First-principles data

Task: estimate the MACE-MPA-0 (machine-learned potential) result for Ta3Mn8Hg (P3m1).
Answer: lowest optical phonon frequency at Γ (imaginary shown as negative) 60.26 cm⁻¹

Task: estimate the HSE06 result for SrPt$_4$Sn (F-43m, cubic).
Answer: density of states within about 0.2 eV of the Fermi energy 0.445 states/eV per atom